1. BaCaCu2Si2 [P-3m1], (11-20) surface, 6.1 Å film: PBEsol electronic density of states near the Fermi level (within about 0.2 eV) 0.844 states/eV per atom
2. Ga4Nb2Ti(101) surface [I4/mmm, #139], 4.2 Å film: r²SCAN+SOC electronic density of states near the Fermi level (within about 0.2 eV) 0.711 states/eV per atom
3. ZrCaP(100) surface [P4/nmm, #129], 10.3 Å film: HSE06 electronic density of states near the Fermi level (within about 0.2 eV) 0.458 states/eV per atom
4. Sn2Pd2La(010) surface [C2/m, #12], 3.4 Å film: PBEsol electronic density of states near the Fermi level (within about 0.2 eV) 1.006 states/eV per atom